Formula & Symmetry & Method & Result \\
\hline
monoclinic FeCoP4O12 & C2/c & r2SCAN+U & field gradient Vzz (Co) 8.79 ×10²¹ V/m²; field gradient's asymmetry (Co) 0.98; quadrupole coupling size (Co) 89.2 MHz; highest NQR line (Co) 17.1 MHz; field gradient Vzz (Fe) 19.6 ×10²¹ V/m²; field gradient's asymmetry (Fe) 0.26 \\
Sc6Fe5Al7 & P63/mcm & r2SCAN meta-GGA & field gradient Vzz (Sc) 1.26 ×10²¹ V/m²; field gradient's asymmetry (Sc) 0.16; quadrupole coupling size (Sc) 6.73 MHz; highest NQR line (Sc) 1.44 MHz \\
TlCaBiCl6 & P-31c & r2SCAN+rVV10 & field gradient Vzz (Bi) 1.90 ×10²¹ V/m²; field gradient's asymmetry (Bi) 0.00; quadrupole coupling size (Bi) 19.4 MHz; highest NQR line (Bi) 3.24 MHz; field gradient Vzz (Cl) 8.27 ×10²¹ V/m²; field gradient's asymmetry (Cl) 0.54 \\
MgSn2Te4 & C2/m & r2SCAN+rVV10 & field gradient Vzz (Mg) 0.39 ×10²¹ V/m²; field gradient's asymmetry (Mg) 0.81; quadrupole coupling size (Mg) 1.89 MHz; highest NQR line (Mg) 0.515 MHz; field gradient Vzz (Sn) -14.0 ×10²¹ V/m²; field gradient's asymmetry (Sn) 0.00 \\
monoclinic Ba3H2As4O14 & C2/c & r2SCAN meta-GGA & field gradient Vzz (H) 2.79 ×10²¹ V/m²; field gradient's asymmetry (H) 0.15; quadrupole coupling size (H) 0.193 MHz; highest NQR line (H) 0.152 MHz \\
monoclinic C2H12B2N2 & P21/c & r2SCAN+rVV10 & field gradient Vzz (N) -3.59 ×10²¹ V/m²; field gradient's asymmetry (N) 0.36; quadrupole coupling size (N) 1.78 MHz; highest NQR line (N) 1.49 MHz \\
monoclinic RuSrF6 & C2 & r2SCAN meta-GGA & field gradient Vzz (Ru) 21.4 ×10²¹ V/m²; field gradient's asymmetry (Ru) 0.39; quadrupole coupling size (Ru) 238 MHz; highest NQR line (Ru) 69.5 MHz \\
Cs2PbZnCl6 & Fm-3m & r2SCAN+rVV10 & field gradient Vzz (Cs) 0.00 ×10²¹ V/m²; field gradient Vzz (Pb) 0.00 ×10²¹ V/m²; field gradient Vzz (Zn) 0.00 ×10²¹ V/m²; field gradient Vzz (Cl) 11.0 ×10²¹ V/m²; field gradient's asymmetry (Cl) 0.00; quadrupole coupling size (Cl) 21.8 MHz \\
rhombohedral Co2SrBa2O6 & R-3m & r2SCAN+U & field gradient Vzz (Ba) 3.07 ×10²¹ V/m²; field gradient's asymmetry (Ba) 0.01; quadrupole coupling size (Ba) 17.5 MHz; highest NQR line (Ba) 8.75 MHz; field gradient Vzz (Sr) -12.2 ×10²¹ V/m²; field gradient's asymmetry (Sr) 0.00 \\
orthorhombic Ti3HfN4 & Cmmm & r2SCAN meta-GGA & field gradient Vzz (Hf) 0.71 ×10²¹ V/m²; field gradient's asymmetry (Hf) 0.52; quadrupole coupling size (Hf) 57.8 MHz; highest NQR line (Hf) 12.0 MHz \\
tetragonal SnGaY & I41md & r2SCAN meta-GGA & field gradient Vzz (Sn) 7.71 ×10²¹ V/m²; field gradient's asymmetry (Sn) 0.86 \\
rhombohedral Cu9Mg2Sc & R-3m & r2SCAN meta-GGA & field gradient Vzz (Sc) 3.14 ×10²¹ V/m²; field gradient's asymmetry (Sc) 0.00; quadrupole coupling size (Sc) 16.7 MHz; highest NQR line (Sc) 3.58 MHz; field gradient Vzz (Mg) 0.05 ×10²¹ V/m²; field gradient's asymmetry (Mg) 0.00 \\